Compound  Space group  Case  Theory  Remark  Result
zircon (ZrSiO4)  -  Sn on the Si site (SnSi)  DFT-r2SCAN  the spin is unsure; this charge state isn't settled  local moment on the Sn atom (charge +3, in its PAW sphere) 0.00 μB
β-Si3N4(0001) slab capped with 6.0 NH2/nm² and 6.0 NH/nm²  -  etch step (*N)2(*NH)Zr(NH2) + HF(g) + H2O(g) → (*N)2(*NH)ZrF + H2O(g) + NH3(g) (HF replacing NH2, with H2O as the proton's relay; Zr in place of the reacting Si atom; the site also has a dative bond to *NH), 1.50 nm² cell  r²SCAN+rVV10  the saddle covers only a later part of the step; the saddle may be that of another motion  calculated gap of the thin slab with its surface states (at the transition state) 3.56 eV
ZrN  Fm-3m  Os migration by the vacancy mechanism, on Zr's site, paired with a vacancy of Zr, rich limits set by the pure elements or spontaneous vacancies, ignoring other compounds  RPBE on r²SCAN geometries  the same calculation in r2SCAN missed its lab check; a structure wasn't relaxed in its final electronic state; diffusion in real samples may be far faster  activation energy of diffusion with equilibrium vacancies (Zr-rich) 4.16 eV; activation energy of diffusion with equilibrium vacancies (N-rich) 2.19 eV
a-GaZnO (Ga:Zn = 2:1)  -  Zn atom (neighbours O at 1.87, 1.91, 2.03 and 2.05 Å; nearest metal Zn at 2.72 Å; 6.49 Å from the defect) at an O vacancy holding one H (charge 0; as H on metal; the missing O was bonded to 2 Ga and 1 Zn; nearest metals Ga at 1.8 Å, Ga at 1.9 Å, Zn at 3.3 Å, Ga at 3.3 Å and Ga at 3.3 Å)  HSE06 on r²SCAN geometries  a learned potential made the glass; the structure isn't a minimum in HSE06; it may ionize in a larger cell; this form is never the stable one in HSE06  net s spin on the atom (in its PAW sphere) 0.003 electrons; net p spin on the atom (in its PAW sphere) 0.002 electrons; net d spin on the atom (in its PAW sphere) 0.001 electrons
a bilayer of H-MoSTe (Te-Mo-S from the bottom) on H-MoSTe (S-Mo-Te from the bottom) in AbA BcB stacking  -  sites lettered from the bottom, anions in capitals  HSE06 on r²SCAN+rVV10 geometries  not checked against measurements  calculated band gap 1.39 eV
(100) face of MgO with no preadsorbed species  -  etch step NF3(g) → F (on 1 Mg) + NF2 (on 3 Mg and 1 O), with the surface's O-Mg and Mg-O parted (NF3 breaking its N-F bond), 1.41 nm² cell  RPBE//r²SCAN+rVV10  not checked against measurements  activation barrier (from the adsorbed state) 1.07 eV; transition-state energy (relative to the separated reactants) 1.22 eV; reverse barrier 1.37 eV; overall barrier (largest rise from any state to a later one) 1.22 eV
amorphous SiO2 with 4.1 OH per nm²  -  C atom (in C12H28HfO4; bonded to 3 H and C; one of 8 alike) of reacted Hf(OiPr)4 (split into C9H21HfO3 (on O) and C3H7O (on Si)), coverage 0.34 per nm²  PBEsol ΔSCF on r²SCAN+rVV10 geometries  its lab check passed, but had no case like this; one small patch, and a learned potential made the glass; the surface is metastable, as it has a lower form; other products may be lower  core-level C 1s binding energy (from the vacuum level of the adsorbate-free surface, calibrated to one measured line) 290.05 eV
outward diffusion of Cl at the Al/Rh-terminated RhAl(110) surface  -  1.3 Cl atoms/nm², from its most stable site 2.15 to 4.3 Å deep to that on the surface  BEEF-vdW on rescaled rev-vdW-DF2 geometries  not checked against measurements; the saddle leads to a state with a displaced host atom; not the effective barrier, as the route passes a lower minimum that would trap the atom  energy of the saddle point relative to the starting site (without zero-point energy) 0.01 eV
interstitial H in the Mo(100) subsurface  -  1.3 H atoms/nm², most stable site up to 2.15 Å deep  BEEF-vdW on rescaled rev-vdW-DF2 geometries  the same calculation in rev-vdW-DF2 missed its lab check on pure metals  absorption energy (H taken from gaseous ½ H2, negative if exothermic) 0.65 eV; energy relative to H on the surface 1.25 eV
OH/H-terminated AlN(10-10) (one OH per surface Al, one H per surface N)  -  etch step *Al + *OH + HF(g) + HF(g) → *Al-F + HF(g) + H2O(g) (HF turning OH into H2O, with a second HF as the proton's relay), 0.93 nm² cell  rev-vdW-DF2//r²SCAN+rVV10  not checked against measurements; the surface is metastable, as it has a lower form  co-adsorption energy of both molecules before reaction (negative if bound) -1.47 eV; reaction energy (from the separated reactants to the separated products) -0.40 eV; reaction energy (from the separated reactants to the separated products, at the best site found) -0.40 eV; reaction energy (from the separated reactants to the adsorbed products, before desorption) -1.30 eV; desorption energy of both gaseous products 0.90 eV
silicon vacancy (V_Si) in the vicinity of the Si(001)-HfSiO4 interface  -  4.6 Å into the Si from interface 1, the upper (001) face of Si against HfSiO4, at a site bonded to 4 Si, Fermi level at the VBM of Si, against Si  DFT-r2SCAN  one site in one model; a nearby site is lower; a lower state of another sort isn't counted; not converged with the cell's size; not checked against measurements  formation energy (charge +1) 3.22 eV; formation energy (charge -1) 3.68 eV
amorphous InGaZnO4 capped with amorphous SiO2  -  added N atom (bonded to 1 O at 1.47 Å, 1 Si at 1.78 Å, 1 Zn at 1.91 Å and 1 In at 2.28 Å; 0.3 Å into the amorphous InGaZnO4 from the interface) at an O vacancy with added N (charge +1; 0.3 Å into the amorphous InGaZnO4 from the interface) in a stack  r²SCAN ΔSCF on HSE06 geometries  atoms' shifts narrowly missed their lab check; one small model of the interface; includes a wider rearrangement of the stack  core-level N 1s binding energy (from the valence band maximum of amorphous InGaZnO4, calibrated to one measured line) 397.28 eV
CO2 adsorbed on Ir(100)  -  -  optB88-vdW//rev-vdW-DF2  the same calculation in rev-vdW-DF2 missed its lab check  adsorption energy (negative if bound) -0.24 eV; formation energy (against H2O(g), CH4(g) and H2(g)) 1.63 eV
BN  F-43m  O on N's site next to Si on B's site, charge +1, spin 1/2, about Cs symmetry, nucleus: B with 4 N at 1.53 to 1.57 Å, 2.51 Å from the atom with the most spin, mean of 2 alike  DFT-HSE06  this charge is never the stable one; in a test radical the isotropic part was over 25% off the all-electron value  principal ¹¹B hyperfine value (smallest in size) 9.91 MHz; principal ¹¹B hyperfine value (middle in size) 10.9 MHz; principal ¹¹B hyperfine value (largest in size) 13.3 MHz; core-polarization part of the isotropic ¹¹B hyperfine coupling 0.00 MHz
clean AlAs(110) surface  -  reaction Te (adatom) + As (top layer) → Te (top layer) + As (adatom) (incorporation of an adatom), 1.36 nm² cell  rev-vdW-DF2//r²SCAN+rVV10  not checked against measurements  incorporation energy (negative if favourable) 0.05 eV
amorphous In-Ga-Zn-O (In:Ga:Zn = 3:2:1)  -  O atom (bonded to 3 In and 1 Zn at 2.08 to 2.36 Å), defect-free, quenched sample 5  DFT-r2SCAN  such values missed their lab check; a learned potential made the glass  quadrupole coupling C_Q of ¹⁷O 3.55 MHz; field-gradient asymmetry η 0.49